Calculated properties

HSE06 predicts that Ag2MgSiTe4 in I-4 has a calculated band gap E_g of 1.78 eV.
HSE06 gives YSb₃S₆ in P2₁/m a calculated band gap E_g of 1.52 eV.
HSE06 gives half-Heusler ScPdBi a calculated band gap E_g of 0.35 eV.
G0W0 with spin-orbit coupling gives the strontium indium fluoride SrInF₅ in C2/c a calculated band gap E_g of 8.68 eV.
HSE06 gives the bismuth molybdenum oxide BiMoO₄ in Cmcm a calculated band gap E_g of 0.00 eV.
r²SCAN predicts that the nickel palladium silicide NiPdSi in P6̄2m has a calculated band gap E_g of 0.00 eV.
r²SCAN+rVV10 predicts that chalcopyrite AgInSe₂ has a calculated band gap E_g of 0.37 eV. In the lab, it shows a band gap of 1.24 eV (chalcopyrite, direct).
r²SCANh gives the vanadium molybdenum oxide VMo₂O₆ in P4₂/mnm a calculated band gap E_g of 0.00 eV.
HSEsol gives the La-Cu-Bi compound La₃Cu₃Bi₄ in I4̄3d a calculated band gap E_g of 0.51 eV.
r²SCAN gives CsMgH3 in R-3m a calculated band gap E_g of 3.28 eV.
GW (G₀W₀@HSE06) predicts that the magnesium gallium tin nitride MgGa₂SnN₄ in I4̄2m has a calculated band gap E_g of 2.99 eV.
HSE06 predicts that GaGeAs in Imm2 has a calculated band gap E_g of 1.12 eV.